## bare Cu(100), ordered monolayer of the thiol C12H26S (R-SH → RS* + ½ H2, R = dodecyl), 5.26 molecules per nm², 2 per cell
optB88-vdW on rev-vdW-DF2 geometries results
remark: not checked against measurements; noisy by about 0.05 eV
work function of the uncoated surface: 4.85 eV

## (110) face of bare molybdenum, ordered monolayer of the carboxylic acid C13H23F3O2 (R-COOH → RCOO* + ½ H2, R = 12,12,12-trifluorododecyl), 3.58 molecules per nm², 1 per cell
rev-vdW-DF2 results
remark: not checked against measurements
work function of the uncoated surface: 4.86 eV

## (110) face of bare tungsten, ordered monolayer of the phosphonic acid C6H7O3P (R-PO(OH)2 → RPO3* + H2, R = phenyl), 4.04 molecules per nm², 2 per cell
optB88-vdW on rev-vdW-DF2 geometries results
remark: not checked against measurements; noisy by about 0.05 eV
work function of the uncoated surface: 5.07 eV